Simulation summary

Formula  Symmetry  Functional  Remark  Energy of formation [eV per atom]
HfAuAl  P$\bar{6}$2m  r2SCAN+D3(BJ)-ATM  -  -0.6
Hf$_{4}$Ti$_{3}$C$_{3}$N$_{4}$  R3m  r2SCAN meta-GGA  -  -1.6
Zr2RuRh  Amm2  optPBE-vdW  -  -0.7
YSc$_{2}$Ti$_{3}$Pt$_{3}$  Amm2  mBEEF  doubtful: it includes the strain energy of another functional's geometry  -1.0